DFT results

formula & space group & theory & result & observed \\
\hline
NaCsSe & P4/nmm, #129 & HSE & computed E$_{g}$^dir 3.22 eV & - \\
Ca2Mn2O5 & Pbam & r²SCAN & volume per atom 11.3 Å3/atom & - \\
PtRhUSi$_{2}$ & P4/nmm, #129 & r²SCAN & volume per atom 17.0 Å3/atom & - \\
VBe$_{2}$N$_{3}$ & P$\bar{3}$m1, #164 & r²SCAN & theoretical density 3.82 g cm⁻³; energy above the convex hull of competing phases 160 meV/atom; cohesive energy E$_{c}$ 5.41 eV atom⁻¹; density of states at the Fermi energy 0.07 per eV per atom & - \\
GaSe$_{6}$Cl$_{3}$ & Cm, #8 & rev-vdW-DF2 & volume per atom 34.2 Å3/atom & - \\
Pb$_{2}$BaTeO$_{6}$ & R$\bar{3}$, #148 & r2SCANh & volume per atom 16.6 Å3/atom & - \\
MnLiO$_{2}$ & Pmmn, #59 & r²SCAN & theoretical density 4.27 g cm⁻³; energy above the convex hull of competing phases -28 meV/atom; cohesive energy E$_{c}$ 4.82 eV atom⁻¹ & density = 4.2 g/cm³ (orthorhombic) \\
CuBe2GaSe4 & I-42m & r2SCANh & volume per atom 19.4 Å3/atom & - \\